[DFT-HSE06] 3C-SiC (F-43m), Zn incorporated on the Si sublattice (Zn_{Si}), 3C polytype, charge +1, spin 3/2, about Td symmetry, nucleus: Si with 4 C at 1.88 to 1.89 Å, 3.46 Å from the atom with the most spin, mean of 12 alike (remark: the isotropic part lacks core polarization): ²⁹Si isotropic hyperfine coupling constant = 1.59 MHz, A_dip(²⁹Si) (A∥ = A_iso + 2A_dip) = -0.10 MHz